Calculated properties

Crystal, Symmetry, Case, Functional, Remark, Result
Pd4Se3S5, R3, under biaxial strain of +1% in the (10-10) plane, r2SCAN, -, mean atomic volume 18.6 A^3/atom
ZrMoO5, Pm, +2% biaxial (010) strain at constant perpendicular cell length, PBE, -, hole conductivity effective mass (directional harmonic mean) 1.893 m₀
W2Te3S, -, "ultrathin sheet, both in-plane lattice constants changed by +3%", HSE06, -, calculated min. direct gap 1.450 eV
WReS2Se2, P-6m2, -, optB88-vdW, without LO-TO splitting, highest-frequency Γ mode without LO–TO splitting 412 cm-1
Ag3Au3Sn2, R-3m, -, r2SCAN, -, D(E) averaged from about 0.2 eV below to about 0.2 eV above EF 0.241 states/eV per atom
Ge3Si5C4, P3m1, at 3 GPa, rSCAN, "doubtful: the k-mesh, or the interpolation on it, may be too coarse", D(E) averaged from about 0.4 eV below to about 0.4 eV above EF 0.212 states/eV per atom
YSc2InN4, I4/mmm, under uniaxial strain of -0.8% in the [110] direction, PBE, -, electron effective mass 0.33 m₀
Ni2CuSn, P-6m2, -, PET-OMat-S (machine-learned potential), -, C11 122.9 GPa; C12 125.6 GPa; C13 100.4 GPa; C33 185.7 GPa; C44 53.21 GPa